According to r²SCAN, Mo3AlGa2Sb3 (space group Fmm2) (-0.8% biaxial strain in the (100) plane) has a longest distance from Sb to its first shell of neighbours of 2.889 Å and a strain normal to the (100) plane of 0.308 %. According to r²SCAN, ordered GaAs₀.₅Sb₀.₅ (space group Cm, no. 8) (uniaxial strain ε = -3% along [100]) has a longest distance from Sb to its first shell of neighbours of 2.642 Å and a mean transverse strain of 0.604 %.